Q: What does r2SCAN give for a (310)-oriented surface of G-phase MnAl₁₂?
A: The surface energy is 1.16 J/m2.

Task: estimate the r2SCAN result for a (0001)-oriented surface of hexagonal Ti₅ZnB₈ [P6̄m2, no. 187].
Answer: surface energy 1.86 J/m2

Q: What does r2SCAN+rVV10 give for the (211) surface of TaAu2 [I4/mmm]?
A: The surface energy is 1.73 J/m2.

Task: estimate the r2SCAN+rVV10 result for the (111) surface of SrCa3Al2Ge2O12 [Pm].
Answer: surface energy 1.32 J/m2

Task: estimate the r2SCAN result for a (0001)-oriented surface of trigonal CoAl₅Te₃O₁₈ [P321, no. 150] (spin polarization neglected) (remark: may be polar).
Answer: surface energy 1.89 J/m2

Task: estimate the r2SCAN+rVV10 result for a (011)-oriented surface of orthorhombic Al₆Sb₄Te₃ [Imm2, no. 44] (remark: may be polar).
Answer: surface energy 0.53 J/m2

Q: What does r2SCAN give for the (110) surface of Mg4P6N12S [I-43m]?
A: The surface energy is 2.12 J/m2.

Q: What does r2SCAN give for a (101̄1)-oriented surface of rhombohedral CaScTaNbO₃N₃ [R3, no. 146]?
A: The surface energy is 1.58 J/m2.

Q: What does r2SCAN+rVV10 give for the (11-20) surface of Si2O3(CN2) [R32] (remark: may be polar)?
A: The surface energy is 1.17 J/m2.

Q: What does r2SCAN+rVV10 give for the (3-1-21) surface of Sn4O3F2 [R3]?
A: The surface energy is 0.23 J/m2.

Task: estimate the r2SCAN result for a (110)-oriented surface of monoclinic Sc₃TaO₇ [C2/m, no. 12].
Answer: surface energy 0.91 J/m2

Q: What does r2SCAN+rVV10 give for the (4-3-11) surface of S [R-3]?
A: The surface energy is 0.19 J/m2.